Simulation summary

monoclinic hafnium oxide [No. 14], Sn–N defect pair (Sn_Hf–N_i), charge +2, spin 1/2, about C1 symmetry, nucleus: Hf with 7 O at 2.02 to 2.24 Å and 1 N at 2.60 Å, 2.6 Å from the atom with the most spin by PBEsol on HSE06 geometries (remark: the isotropic part lacks core polarization) -> Hf-177 isotropic HFCC 12.0 MHz, ¹⁷⁷Hf dipolar HFC A_dip (A∥ = A_iso + 2A_dip) 0.93 MHz